We ran PBEsol on vacancy-assisted diffusion of substitutional W on Ta sites in θ-tantalum mononitride (path: the lowest for long-range travel along one line) (remark: a rival form or path lies close; not checked against measurements) and found that its lowest principal value of the migration dipole tensor, P_saddle − ⟨P_ground⟩ with the ground state averaged over its orientations (positive when it dilates the lattice) is -2.5 eV, its intermediate principal value of the saddle-point elastic dipole tensor relative to the orientation-averaged ground state (positive = expansive) is 8.3 eV and its largest eigenvalue of ΔPij = Pij(saddle) − ⟨Pij(ground state)⟩ averaged over orientations (positive for lattice expansion) is 15.3 eV.
When vacancy-assisted diffusion of substitutional N on O sites in magnesia (path: the lowest for long-range travel, charge -1) is calculated with r²SCAN (remark: a rival form or path lies close; not checked against measurements), the lowest principal value of the migration dipole tensor, P_saddle − ⟨P_ground⟩ with the ground state averaged over its orientations (positive when it dilates the lattice) is 2.9 eV, the intermediate principal value of the saddle-point elastic dipole tensor relative to the orientation-averaged ground state (positive = expansive) is 3.6 eV and the largest eigenvalue of ΔPij = Pij(saddle) − ⟨Pij(ground state)⟩ averaged over orientations (positive for lattice expansion) is 21.8 eV.
When vacancy-assisted diffusion of substitutional Nb on Au sites in gold (path: the lowest for long-range travel) is calculated with RPBE (remark: the same calculation in PBEsol missed its lab check), the lowest principal value of the migration dipole tensor, P_saddle − ⟨P_ground⟩ with the ground state averaged over its orientations (positive when it dilates the lattice) is 0.8 eV, the intermediate principal value of the saddle-point elastic dipole tensor relative to the orientation-averaged ground state (positive = expansive) is 1.0 eV and the largest eigenvalue of ΔPij = Pij(saddle) − ⟨Pij(ground state)⟩ averaged over orientations (positive for lattice expansion) is 7.2 eV.
We ran r²SCAN on vacancy-assisted diffusion of substitutional In on Ag sites in elemental silver (path: the lowest for long-range travel) (remark: a rival form or path lies close; the same calculation in PBEsol missed its lab check) and found that its lowest principal value of the migration dipole tensor, P_saddle − ⟨P_ground⟩ with the ground state averaged over its orientations (positive when it dilates the lattice) is -0.1 eV, its intermediate principal value of the saddle-point elastic dipole tensor relative to the orientation-averaged ground state (positive = expansive) is 0.5 eV and its largest eigenvalue of ΔPij = Pij(saddle) − ⟨Pij(ground state)⟩ averaged over orientations (positive for lattice expansion) is 5.5 eV.
When Au diffusing interstitially in hafnium orthosilicate (I4₁/amd, no. 141) (path: the lowest for long-range travel along one line, charge -1) is calculated with r²SCAN (remark: a rival form or path lies close; not checked against measurements), the lowest principal value of the migration dipole tensor, P_saddle − ⟨P_ground⟩ with the ground state averaged over its orientations (positive when it dilates the lattice) is -4.2 eV, the intermediate principal value of the saddle-point elastic dipole tensor relative to the orientation-averaged ground state (positive = expansive) is 0.0 eV and the largest eigenvalue of ΔPij = Pij(saddle) − ⟨Pij(ground state)⟩ averaged over orientations (positive for lattice expansion) is 6.2 eV.
We ran HSE06 on Ni diffusing interstitially in θ-aluminium oxide (C2/m, no. 12) (path: the lowest for long-range travel along one line, charge 0) (remark: not checked against measurements) and found that its lowest principal value of the migration dipole tensor, P_saddle − ⟨P_ground⟩ with the ground state averaged over its orientations (positive when it dilates the lattice) is -3.4 eV, its intermediate principal value of the saddle-point elastic dipole tensor relative to the orientation-averaged ground state (positive = expansive) is -1.6 eV and its largest eigenvalue of ΔPij = Pij(saddle) − ⟨Pij(ground state)⟩ averaged over orientations (positive for lattice expansion) is 1.5 eV.
When Hf migration by the vacancy mechanism in BN (F-43m) (path: the lowest for long-range travel, on B's site, paired with a vacancy of B, charge -2) is calculated with HSE06 (remark: not checked against measurements), the lowest principal value of the migration dipole tensor, P_saddle − ⟨P_ground⟩ with the ground state averaged over its orientations (positive when it dilates the lattice) is -24.9 eV, the intermediate principal value of the saddle-point elastic dipole tensor relative to the orientation-averaged ground state (positive = expansive) is 5.7 eV and the largest eigenvalue of ΔPij = Pij(saddle) − ⟨Pij(ground state)⟩ averaged over orientations (positive for lattice expansion) is 26.6 eV.
We ran r²SCAN on He diffusing interstitially in indium(III) phosphide (path: the lowest for long-range travel, charge 0) (remark: a rival form or path lies close; this method missed its lab check) and found that its lowest principal value of the migration dipole tensor, P_saddle − ⟨P_ground⟩ with the ground state averaged over its orientations (positive when it dilates the lattice) is -1.7 eV, its intermediate principal value of the saddle-point elastic dipole tensor relative to the orientation-averaged ground state (positive = expansive) is 2.5 eV and its largest eigenvalue of ΔPij = Pij(saddle) − ⟨Pij(ground state)⟩ averaged over orientations (positive for lattice expansion) is 2.5 eV.